Computed values

HSE06 ΔSCF on r2SCAN geometries gives a lithium substitutional on aluminum adjacent to an yttrium substitutional on aluminum in 2H-AlN (charge -2, atom: Li with 4 N at 1.99 to 2.12 Å, part of the defect) (remark: such values missed their lab check, which had only other elements) a Li 1s BE shift referenced to the lithium-on-aluminum defect with charge -2 of 0.07 eV.

PBEsol ΔSCF on r2SCAN geometries predicts that a lithium substitutional on gallium adjacent to a hydrogen interstitial in hexagonal GaN (charge -1, atom: Li with 1 H at 1.81 Å, 3 N at 1.92 Å and 3 Ga at 2.66 Å, part of the defect) (remark: such values missed their lab check, which had only other elements) has a Li 1s BE shift referenced to the lithium-on-gallium defect with charge -2 of 0.96 eV.

HSE06 ΔSCF on r2SCAN geometries gives a zirconium substitutional on hafnium adjacent to a lithium interstitial in m-HfO2 (charge +1, atom: Li with 5 O at 1.81 to 2.17 Å and 3 Hf at 2.43 to 2.84 Å, part of the defect) (remark: such values missed their lab check, which had only other elements) a Li 1s BE shift referenced to the lithium-on-hafnium defect with charge -3 of 1.19 eV.

HSE06 ΔSCF on r2SCAN geometries predicts that a lithium substitutional on magnesium adjacent to a scandium substitutional on magnesium in MgO (Fm-3m, no. 225) (charge 0, atom: Li with 6 O at 2.09 to 2.24 Å, part of the defect) (remark: such values missed their lab check, which had only other elements) has a Li 1s BE shift referenced to the lithium-on-magnesium defect with charge -1 of 0.44 eV.